{"formula": "Cl substituting for Al at the (112)[1-10] symmetric tilt grain boundary in θ-CuAl2", "case": "substituting for Al 0.4 Å from the boundary plane, one solute atom per 0.83 nm²", "xc": "r²SCAN", "remark": "not checked against measurements; the solute relaxes over 1 Å off that site", "E_seg relative to a substitutional site in bulk CuAl₂ (negative if bound) [eV]": -0.68}